Computed values

* W2ZrMoTe8 [Pm]: SevenNet-0 (machine-learned potential) (remark: doubtful: it includes the strain energy of another functional's geometry) energy of mixing from WMoTe4 and WZrTe4 in the Pmn21 structure 11.26 meV/atom
* TiTaRu₄Al₂ [R3̄m]: GGA-PBEsol formation energy -0.73 eV/atom
* AgInI₄ [P2/m], sheet, 2-layer slab: PBE+D3 cleavage energy 0.26 J/m2
* TaSiC₂ [P6₃mc], substitutional aluminum impurity at the silicon site, substitution level 1/8: GGA-PBE density of states within about 0.4 eV of the Fermi level 0.317 states/eV per atom
* silicon-III(001) slab, 6.7 Å thick hydrogen-passivated film: optB86b-vdW electron affinity 3.77 eV
* MgZnSe₂(112̄0) slab [R3m], 8.2-Å-thick slab: PBE+D2 ionization potential 5.96 eV
* Ba₂LaCu₂TaO₈ [P4/mmm]: r²SCAN density of states within about 0.4 eV of the Fermi level 0.133 states/eV per atom
* diamond-cubic germanium [Fd3̄m]: r²SCAN bulk modulus 71 GPa [expt.: bulk modulus 77 GPa (diamond structure, single crystal)]
* Si₃Ge₃N₈ [R3̄m]: revPBE volume 9.5 Å³/atom
* CsCl-type ruthenium aluminide: PET-MAD-S 1.6 (machine-learned potential) bulk modulus 200 GPa [expt.: bulk modulus 208 GPa]
* HfZrSe4 [I-4m2], (100) surface, 7.9 Å film: HSE electron affinity 4.79 eV
* VPtSi, (110) film, about 8 Å thick (on the ordered crystal's own axes), with Zr for the outermost Si: vdW-DF-C09 density of states within about 0.2 eV of the Fermi level 0.705 states/eV per atom, spin polarisation near the Fermi level 37.17 %, largest spin moment on one atom 1.778 μB
* GaAl3SbAs3 [Pm]: GGA-PBEsol (remark: doubtful: the gap is so narrow that the bands may be inverted) hole mass (harmonic mean over directions) 0.174 m_e
* TaNbO₅(010) slab [P2₁/m], 5.7-Å-thick slab: r²SCAN electron affinity 3.77 eV
* beta-zirconium nitride chloride, substitutional bromine impurity at the chlorine site, substitution level 1/8: DFT-LDA (remark: doubtful: it includes the strain energy of another functional's geometry) substitution energy 0.31 eV
* Fe₂Co₃NiO₈ [R3̄m]: RPBE (remark: doubtful: it includes the strain energy of another functional's geometry) formation energy -0.93 eV/atom